{"compound": "AcAgOSe", "space_group": "#129", "method": "HSE06", "net magnetic moment μ [μB per atom]": 0.0}
{"compound": "BeGeN2", "space_group": "Pmc21", "method": "HSE06", "net magnetic moment μ [μB per atom]": 0.0}
{"compound": "BaHf7RuO16", "space_group": "#1", "method": "r2SCAN", "remark": "the magnetic order is undecided", "net magnetic moment μ [μB per atom]": 0.2}
{"compound": "SrRhBi2", "space_group": "#71", "method": "r2SCAN", "net magnetic moment μ [μB per atom]": 0.0}
{"compound": "Ti2VO4", "space_group": "#15", "method": "r2SCAN+U", "net magnetic moment μ [μB per atom]": 0.0}
{"compound": "LiNiN", "space_group": "#26", "method": "r2SCAN", "net magnetic moment μ [μB per atom]": 0.0}
{"compound": "Bi2Sn4Se7", "space_group": "#12", "method": "r2SCAN+rVV10", "net magnetic moment μ [μB per atom]": 0.0}
{"compound": "CsAg", "space_group": "#166", "method": "r2SCAN", "net magnetic moment μ [μB per atom]": 0.0}
{"compound": "CsYSe2", "space_group": "#166", "method": "r2SCAN", "net magnetic moment μ [μB per atom]": 0.0}
{"compound": "LiCa7Si8Te8O48", "space_group": "#1", "method": "r2SCANh", "net magnetic moment μ [μB per atom]": 0.0}
{"compound": "Sr16MnCr7Sb8O48", "space_group": "#87", "method": "r2SCAN+U", "remark": "the magnetic order is undecided", "net magnetic moment μ [μB per atom]": 0.0}
{"compound": "Ti4TaN4", "space_group": "#87", "method": "r2SCAN", "net magnetic moment μ [μB per atom]": 0.0}
{"compound": "K2MgSnTe4", "space_group": "I-42m", "method": "r2SCAN", "net magnetic moment μ [μB per atom]": 0.0}
{"compound": "Ta3GaSi", "space_group": "Cmmm", "method": "r2SCAN", "net magnetic moment μ [μB per atom]": 0.0}
{"compound": "Mg3Ta2O8", "space_group": "#15", "method": "HSE06", "net magnetic moment μ [μB per atom]": 0.0}
{"compound": "Ag2CdSiS4", "space_group": "#31", "method": "HSE06", "net magnetic moment μ [μB per atom]": 0.0}
{"compound": "ZrFe10Si2", "space_group": "#71", "method": "r2SCAN", "net magnetic moment μ [μB per atom]": 1.8}
{"compound": "Cu3Au5", "space_group": "#123", "method": "r2SCAN", "net magnetic moment μ [μB per atom]": 0.0}
{"compound": "Ga2Al4O9", "space_group": "#165", "method": "r2SCAN+rVV10", "net magnetic moment μ [μB per atom]": 0.0}
{"compound": "Zr2Ni2GaSb", "space_group": "#122", "method": "r2SCAN", "net magnetic moment μ [μB per atom]": 0.0}
{"compound": "TaW7", "space_group": "#229", "method": "r2SCAN+rVV10", "net magnetic moment μ [μB per atom]": 0.0}
{"compound": "ErPdIn", "space_group": "P-62m", "method": "r2SCAN+rVV10", "remark": "4f moments left out", "net magnetic moment μ [μB per atom]": 0.0}
{"compound": "La4Ir2Br", "space_group": "#166", "method": "r2SCAN+D4", "net magnetic moment μ [μB per atom]": 0.0}
{"compound": "BaPbTi2O6", "space_group": "#38", "method": "r2SCAN", "net magnetic moment μ [μB per atom]": 0.0}